DFT results

compound & case & method & remark & segregation energy relative to a substitutional site in bulk TiN (negative = favorable segregation) [eV] \\
\hline
Al substituting for Ti at the Σ3 (112)[1-10] symmetric tilt grain boundary in rock-salt TiN & substituting for Ti 1.2 Å from the boundary plane, one solute atom per 0.88 nm² & r²SCAN & not checked against measurements & -0.08 \\